{"formula": "aqueous-phase [GaCl4]−", "case": "tetrahedral shape, 2S + 1 = 1", "xc": "ωB97M-V/SMD//B3LYP-D4 with no outer waters", "Wiberg bond order from Ga to Cl": 0.79}